{"formula": "ScPb2TaO6", "sg": "No. 38", "xc": "PBEsol", "calculated widest gap near the Fermi level [eV]": 2.754, "calculated gap between filled and empty levels [eV]": 2.754}
{"formula": "Mn2IrCoGe2", "sg": "P-6m2", "xc": "PBEsol", "magnetic moment [μB per atom]": 0.98}
{"formula": "rhombohedral CdSnO3(0001) surface", "case": "t_film = 10.0 Å", "xc": "PBE", "ionization energy [eV]": 6.33}
{"formula": "NbSi2C3", "sg": "P3m1", "case": "neutral Si vacancy (site 2 of 2), 24-atom cell", "xc": "revPBE", "density of states within about 0.4 eV of the Fermi level [states/eV per atom]": 0.268}
{"formula": "Ba3Ti2NbO9", "sg": "No. 164", "xc": "SevenNet-l3i5 (machine-learned potential)", "volume [Å³ per atom]": 13.6}
{"formula": "Sc3Al", "sg": "No. 194", "xc": "LDA", "density of states within about 0.2 eV of the Fermi level [states/eV per atom]": 1.599}
{"formula": "GaAl", "sg": "C2/m", "case": "(100) surface, 14.2 Å film", "xc": "r2SCAN", "remark": "doubtful: the k-mesh, or the interpolation on it, may be too coarse", "density of states within about 0.2 eV of the Fermi level [states/eV per atom]": 0.304}
{"formula": "Cd4TeSSe2", "sg": "Cm", "xc": "Stillinger-Weber (force field)", "volume [Å³ per atom]": 28.4}
{"formula": "TaMoS4", "sg": "No. 187", "case": "substitutional As on the S site (As_S) (next to 3 Ta), substituted fraction x = 1/16", "xc": "rev-vdW-DF2", "density of states within about 0.4 eV of the Fermi level [states/eV per atom]": 0.368}
{"formula": "NbC(10-10) surface", "sg": "No. 194", "case": "t_film = 5.4 Å", "xc": "PBE", "surface energy [J/m²]": 2.38, "measured": "NbC (Fm-3m): mean surface energy 2.35 J/m²"}
{"formula": "AlB2N3", "sg": "No. 156", "xc": "RPBE", "calculated band gap [eV]": 3.03}
{"formula": "rhombohedral Sb", "sg": "R-3m", "case": "Ge substituting for Sb, 1 in 32", "xc": "PBEsol", "remark": "doubtful", "density of states within about 0.4 eV of the Fermi level [states/eV per atom]": 0.217}
{"formula": "Mg8Si3Ge", "sg": "No. 221", "xc": "LDA", "volume [Å³ per atom]": 20.9}
{"formula": "NbCrP", "sg": "Pnma", "case": "(001) surface, 3.7 Å film", "xc": "PBE", "work function [eV]": 4.12}
{"formula": "Ti2C", "sg": "No. 227", "case": "neutral C self-interstitial (C_i), 24-atom simulation cell, C-rich chemical potentials", "xc": "PET-OMAD-S (machine-learned potential)", "formation energy [eV]": -2.01}
{"formula": "Be2B", "case": "(111) film, about 11 Å thick, with Mn for the outermost Be", "xc": "r2SCAN", "magnetic moment [μB per atom]": 0.55}